First-principles data

hexagonal GaN, complex formed by Be incorporated on the Ga sublattice and a Be interstitial (Be_Ga–Be_i), net charge +1 e by r²SCAN (remark: such values missed their lab check, which had only other elements) -> Ga 2p binding-energy shift from the defect-free crystal in the initial-state approximation (average of 2 atoms 2.9 Å from the defect center) 0.85 eV, Ga 2p binding-energy shift from the defect-free crystal in the initial-state approximation (average of 2 atoms 3.1 Å from the defect center) 0.57 eV, initial-state Ga 2p core-level shift ΔEB with respect to the perfect crystal for the atom at 3.2 Å from the defect centre 0.61 eV, initial-state Ga 2p core-level shift ΔEB with respect to the perfect crystal for the atom at 3.5 Å from the defect centre 0.24 eV, Ga 2p binding-energy shift from the defect-free crystal in the initial-state approximation (average of 2 atoms 3.6 Å from the defect center) 0.24 eV, initial-state Ga 2p core-level shift ΔEB with respect to the perfect crystal for the atom at 4.7 Å from the defect centre 0.68 eV